* Ga5Ag2Mg [Pbam]: r²SCAN Ag 4d electron count per atom (filled states) 9.8, band center ε_4d − EF of occupied Ag states -5.44 eV, Ga 4s electron count per atom (filled states) 1.3, band center ε_4s − EF of occupied Ga states -5.85 eV, Ga 4p electron count per atom (filled states) 2.2, band center ε_4p − EF of occupied Ga states -3.86 eV
* Mg3Ba2H10 [C2/m]: r²SCAN elastic constant C44 40.8 GPa, elastic constant C55 28.4 GPa, elastic constant C66 33.2 GPa, elastic constant C15 -6.3 GPa, elastic constant C25 1.2 GPa, elastic constant C35 4.9 GPa
* YScFe4 [F-43m]: r²SCAN Vzz at the Y nucleus 0.00 ×10²¹ V/m², Vzz at the Sc nucleus 0.00 ×10²¹ V/m², Vzz at the Fe nucleus -5.42 ×10²¹ V/m², electric field gradient asymmetry η at the iron nucleus 0.00
* Cs2AgCmI6 [Fm-3m]: r2SCAN+rVV10 calculated electronic band gap 2.45 eV
* Zn4Au5Ag2 [P-1]: r²SCAN Drude plasma frequency 5.82 eV, root-mean-square Fermi velocity 9.34 ×10⁵ m/s, bulk resistivity × electron mean free path 14.4 ×10⁻¹⁶ Ω m², lowest Drude plasma frequency 5.43 eV, maximum plasma frequency 6.16 eV, ρ × λ (best axis) 13.5 ×10⁻¹⁶ Ω m²
* yaroshevskite (V4Cu9O18Cl2): r²SCAN conduction-band effective mass at 10° from the a axis 3.0 m0, effective mass of electrons at an angle of 16° to [110] 15 m0
* C12H12O3SeW [P-1]: r2SCAN+rVV10 mean net atomic charge of W from Bader analysis 1.64 e, mean net atomic charge of H from Bader analysis 0.07 e, mean net atomic charge of C from Bader analysis 0.11 e, mean net atomic charge of O from Bader analysis -1.20 e, mean net atomic charge of Se from Bader analysis -0.25 e
* CuHf2N [Cmcm]: r²SCAN nearest-neighbour Hf–N distance 2.21 angstrom, nearest-neighbour Cu–Cu distance 2.56 angstrom